When SnSSe (Cc) (-0.8% uniaxial strain along [010]) is calculated with DFT (r2SCAN), the total energy per atom referenced to zero strain is 0.078 meV per atom and the uniaxial stress σ (positive in tension) is -0.052 GPa.
We ran DFT-LDA on Sn2Ge5Si (P3m1) (+1.5% uniaxial strain along [0001]) and found that its total energy per atom referenced to zero strain is 2.223 meV per atom and its uniaxial stress σ (positive in tension) is 1.988 GPa.